First-principles data

substitutional Sn on an Ga site near the amorphous HfO2/amorphous InGa3Zn2O8 interface, 1.4 Å into the amorphous InGa3Zn2O8 from interface 1 | TASK (remark: one site in one model; shallow levels aren't counted; includes a wider rearrangement of the stack) | stable charge state across the a-InGa3Zn2O8 band gap: 1 e
H_i near the a-Al2O3/a-InGa3Zn2O8 interface, 2.4 Å into the amorphous Al2O3 from interface 2, bonded to 1 O at charge +1, bonded to 2 Al at charge -1 | DFT-HSE06 (remark: one site in one model; shallow levels aren't counted) | stable charge state across the a-InGa3Zn2O8 band gap: 1 e